DFT results

| formula | space group | theory | remark | heat of formation [eV/atom] |
|---|---|---|---|---|
| AuAgSn3 | C2 | PBE | doubtful: it includes the strain energy of another functional's geometry | 0.0 |
| WFeB8 | C2/m | PBE | - | -0.1 |